| formula | method | log10 of the forward rate coefficient in s⁻¹ per surface site at 200 °C, for unit coverages of the reactants | log10 of the forward rate coefficient in s⁻¹ per surface site at 300 °C, for unit coverages of the reactants | log10 of the forward rate coefficient in s⁻¹ per surface site at 400 °C, for unit coverages of the reactants | log10 kb (s⁻¹ per site, unit coverages) at 300 °C |
|---|---|---|---|---|---|
| conversion of adsorbed C5H4Et and one O adatom into the adsorbates cyclo[C(CH2CH2)CHCHCHCH] and OH on Ir(100) | harmonic transition-state theory on RPBE//rev-vdW-DF2 | -0.7 | 1.5 | 3.0 | 1.1 |